Simulation summary

We ran ωB97M-V/SMD//B3LYP-D4 on the aqueous oxidation of the Si-Si bond of Si(SiH3)(OH)2-SiH3 (a cluster model of silicon) by H2O2 with H3O⁺ (3 extra explicit H2O, preassociated etchant at 1 mol/L, multistep oxidation) (remark: this method missed its lab check) and found that its Gibbs energy barrier at 25 °C (largest rise from the reactants or any minimum reached first) is 90.6 kJ/mol and its log10 of the Eyring rate per bond in s⁻¹ (25 °C, 1 mol/L of preassociated etchant) is -3.1.
When gaseous RhCl is calculated with PBE0-D3(BJ) (remark: spin-orbit coupling is treated only roughly), the Rh-Cl distance (centre to ligand) is 2.256 Å, the intrinsic atomic orbital charge on the central Rh is 0.54 e and the Bader charge on the central Rh is 0.55 e.
When C/RuAl(110) adlayer system with atomic C on the mixed Al/Ru termination (periodic surface cell of 1.01 square nanometres) is calculated with optB88-vdW//rev-vdW-DF2 (remark: not checked against measurements; lies above a mixture of thinner and denser layers in rev-vdW-DF2), the mean formation energy per adsorbate (9.9 per nm², against CH4(g) and H2(g)) is 2.32 eV.
When the reaction O-H* + MoO2Cl2 → O-MoO2Cl* + HCl on a-TiO2 with an OH site density of 4.1 sites/nm² (1.46 nm² periodic slab model) is calculated with rev-vdW-DF2//r2SCAN+rVV10 (remark: r2SCAN+rVV10 missed its lab check on barriers; a higher saddle may lie on the way; one patch of a glass that a learned potential made), the activation barrier (from the adsorbed state) is 0.46 eV and the transition-state energy (relative to the separated reactants) is -0.62 eV.
When atomic oxygen adsorbed on ruthenium (0001) with CO preadsorbed at 5.9 per nm² (periodic surface cell of 1.02 square nanometres) is calculated with optB88-vdW//rev-vdW-DF2 (remark: the same calculation in rev-vdW-DF2 missed its lab check on clean surfaces), the formation energy (against H2O(g) and H2(g)) is -0.53 eV and the change in adsorption energy from the clean surface (positive if weaker) is 0.15 eV.
When an O vacancy in amorphous In-Ga-Zn oxide (In:Ga:Zn = 2:1:1) (mean over samples) is calculated with HSE06 (relaxed in HSE06) (remark: a learned potential made the glass; not checked against measurements; the RPA puts such levels lower in energy), the transition level below conduction band (+2/0, between each charge's most stable site) is -0.23 eV.
When a Pca2_1 Hf0.5Zr0.5O2 (010) slab in vacuum (6 cation layers) (alternating hafnium and zirconium planes, polar along c, oxygen atoms added in peroxide form, 2 for every 27 Å² of each face) is calculated with r2SCAN+rVV10 (remark: not checked against measurements), the polar displacement in the film's middle as a share of the bulk's (along the bulk's direction) is 99 %, the polar displacement of the cations relative to the anions in the film's middle (in-plane magnitude) is 0.286 Å and the polar displacement of the cations relative to the anions in the film's middle (out-of-plane magnitude) is 0.000 Å.
We ran LAK on r2SCAN geometries on an O atom (bonded to 1 In, 1 Ga and 1 Zn; 3.35 Å from the defect) at interstitial H (charge +1; as a hydroxyl; nearest metals Ga at 2.4 Å, Ga at 2.4 Å, Ga at 2.7 Å, Ga at 2.8 Å and Ga at 3.2 Å) in amorphous phase of In-Ga-Zn-O with 1:2:1 cation stoichiometry (remark: such values missed their lab check; a learned potential made the glass; includes a lasting rearrangement of the glass) and found that its quadrupole coupling C_Q of ¹⁷O is 5.44 MHz.
When the polar dissociation of an isolated GaO(OH) molecule to GaO⁺ and OH⁻ by electron impact is calculated with r2SCAN-D4//ωB97X-D3(BJ) (remark: not checked against measurements), the thermochemical threshold energy at 0 K is 11.99 eV.
When an O atom (bonded to 1 In and 2 Ga; 2.92 Å from the defect) at an O vacancy holding one H (charge +1; as H on metal; the missing O was bonded to 1 In, 1 Ga and 1 Zn; nearest metals Ga at 1.8 Å, Zn at 1.9 Å, In at 2.2 Å, In at 3.5 Å and Ga at 3.5 Å) in amorphous phase of In-Ga-Zn-O with 2:1:2 cation stoichiometry is calculated with r2SCAN (remark: such values missed their lab check; a learned potential made the glass), the quadrupole coupling C_Q of ¹⁷O is -3.16 MHz and the field-gradient asymmetry η is 0.50.
We ran r2SCAN on C14 SrMg2 (space group No. 194) (relaxed using the r2SCAN functional) and found that its product ρλ of resistivity and mean free path (constant mean free path, along a) is 19.7 ×10⁻¹⁶ Ω m², its product ρλ of resistivity and mean free path (constant mean free path, along c) is 21.8 ×10⁻¹⁶ Ω m² and its product ρλ of resistivity and mean free path (constant mean free path, from the conductivity's mean over directions) is 20.4 ×10⁻¹⁶ Ω m².
When the gas-phase dissociative ionization e⁻ + GeMe2(NH2) → GeMe(NH2) + CH3⁺ + 2 e⁻ is calculated with B2GP-PLYP-D3(BJ)//ωB97X-D3(BJ) (remark: not checked against measurements), the thermochemical threshold energy at 0 K is 11.23 eV.
When the etch step (*O)SiCl3 + HCl(g) + H2O(g) → *OH + H2O(g) + SiCl4(g) (HCl breaking the last Si-O back bond, with H2O as the proton's relay; once the site has reacted with 2 HCl) on OH-functionalized amorphous SiO2 at 4.1 OH/nm² (reacting Si: initial d(Si-O) = 1.61 Å, d(Si-Cl) = 2.01, 2.03, 2.04 Å, 1.61 Å bond broken, 1.45 nm² supercell) is calculated with HSE06-D3(BJ)//r2SCAN+rVV10 with a ωB97M-V cluster correction (remark: r2SCAN+rVV10 missed its lab check on barriers; a proton is already shared or passed in the adsorbed state; one patch of a glass that a learned potential made; one site of one small amorphous model; the surface is metastable, as it has a lower form), the activation barrier (from the adsorbed state) is 1.23 eV and the overall barrier (largest rise from any state to a later one, desorption included) is 1.30 eV.
When SiH4 adsorbed on amorphous HfO2 (F: 6.7 nm⁻²) (undissociated, 0.84 molecules/nm²) is calculated with RPA+rSE@PBEsol//r2SCAN+rVV10 (remark: not checked against measurements; one small patch, and a learned potential made the glass; the surface is metastable, as it has a lower form), the adsorption energy (negative if bound) is -0.49 eV.
We ran HSE06 (relaxed in HSE06) on the F-for-O substitution in amorphous Ga-Zn oxide with 5 Ga to every 1 Zn (O site, d(Ga–O) = 1.83, 1.84, 1.92 Å in the defect-free cell, E_F = E_CBM, chemical potentials from ½F2 and ½O2) (remark: a learned potential made the glass; not checked against measurements; one site in one model; the ion has left its site, so it's more like an interstitial near a neutral vacancy) and found that its formation energy (charge -1) is 0.55 eV.
When bis(tert-butylimido)bis(dimethylamido)molybdenum adsorbed on a full inhibitor layer of butylphosphonic acid (bound by BuPO3H2 → PC4H10O3* + ½ H2; 5.6 per nm²) on bare (100) face of TiN (1.78 nm² periodic slab model) is calculated with r2SCAN+rVV10 (remark: not checked against measurements; its electronic state is in doubt), the molecular adsorption energy (negative if bound) is -0.60 eV.
When the reaction MoO2Cl2 → MoO2Cl* + Cl* at a full inhibitor layer of 3-hexyne (bound by hexyne → C6H9* + H*; 2.6 per nm²), less one molecule per cell, on clean C54-TiSi2(001) (1.57 nm² periodic slab model) is calculated with r2SCAN+rVV10 (remark: the slab has a lower form), the reacting Mo-Cl distance at the transition state is 4.01 Å, the reacting Mo-Si distance at the transition state is 3.42 Å and the reacting Cl-Ti distance at the transition state is 2.29 Å.
We ran optB88-vdW//rev-vdW-DF2 on adsorbed NH on Al/Ni-terminated NiAl(110) (remark: the same calculation in rev-vdW-DF2 missed its lab check) and found that its formation energy (against NH3(g) and H2(g)) is -0.42 eV.
We ran transition-state theory on optB88-vdW//r2SCAN+rVV10 on tetrakis(dimethylamido)hafnium adsorbed on a full inhibitor layer of butyl(dimethylamino)dimethylsilane (bound by SiMe2(nBu)(NMe2) → SiC8H20N* + ½ H2; 1.3 per nm²) on bare copper(111) (1.48 nm² slab cell, gas phase at 10 Pa) (remark: not checked against measurements; with estimated vibrations) and found that its log10 of the equilibrium fractional coverage by the intact molecule, ignoring reactions (250 °C) is -5.6.
When an O atom (bonded to 1 Ga and 3 Zn; 3.67 Å from the defect) at an O vacancy holding one H (charge -1; as H on metal; the missing O was bonded to 1 In and 3 Zn; nearest metals Ga at 1.5 Å, In at 1.8 Å, Zn at 2.5 Å, Zn at 2.6 Å and Zn at 3.3 Å) in amorphous In-Ga-Zn oxide (In:Ga:Zn = 1:1:4) is calculated with r2SCAN (remark: not checked against measurements; a learned potential made the glass; metals trap two of the electrons, and in HSE06 such forms are almost never as stable as charge +1; without the cell's charged background, about 0.2 eV higher per unit of positive charge; with the core hole its sign may differ), the initial-state O 1s binding-energy shift (relative to its element's mean in the defect-free film) is -0.84 eV and the initial-state O 1s binding-energy shift (relative to the same atom without the defect) is -0.45 eV.
We ran optB86b-vdW on r2SCAN geometries on the Cu(i) defect in cubic CoSi2 (space group No. 225) (remark: not checked against measurements; a lower, disordered structure isn't counted; it pushes an atom of Co off its site) and found that its solution energy (against bulk Cu) is 0.77 eV.
When a freestanding 0.5-nm-thick (100)-oriented thin film of tetragonal NbP (space group No. 109) (number of atomic layers N = 3) is calculated with r2SCAN (remark: magnetic here, unlike the bulk, perhaps spuriously; functionals differ widely on its moments), the largest atomic magnetic moment is 0.59 μB, the lowest atomic magnetic moment (negative if opposed to the largest) is -0.14 μB and the net sum of the atomic magnetic moments (per 12-atom cell) is 0.92 μB.
We ran HSE06 ΔSCF on r2SCAN+rVV10 geometries on an F atom (bonded to W; accepting an H bond from O; one of 4 alike) of intact adsorbed WF6 on InGaZnO4 (amorphous, 6.9 surface OH per nm²) (surface coverage 0.86 nm⁻²) (remark: its lab check passed, but had no case like this; one small patch, and a learned potential made the glass; the surface is metastable, as it has a lower form; a bond of the surface opens) and found that its core-level F 1s binding energy (from the vacuum level of the adsorbate-free surface, calibrated to one measured line) is 689.92 eV.
We ran ωB97M-V//ωB97X-D3(BJ) on the gas-phase dissociative electron attachment e⁻ + GeCl2(NEtMe) → GeCl(NEtMe)⁻ + Cl (remark: not checked against measurements) and found that its thermochemical threshold energy at 0 K is 1.41 eV.